DFT results

When (Sc, F) co-substituted perovskite SrZrO₃ (1 Sc on Zr sites and 1 F on O sites per 8 formula units) (lowest arrangement found, stress-free, space group P1, pseudocubic axes a ≤ b ≤ c) is calculated with GGA-PBEsol (remark: not checked against measurements), the lattice parameter a is 4.086 Å, the b-axis length is 4.087 Å, the lattice parameter c is 4.088 Å, the unit-cell volume per formula unit (V/Z) is 68.27 Å³, the ⟨B–X–B⟩ angle (B = octahedral cation, X = bridging anion) is 154.9 degrees and the greatest deviation of any interaxial angle from 90° is 0.5 degrees.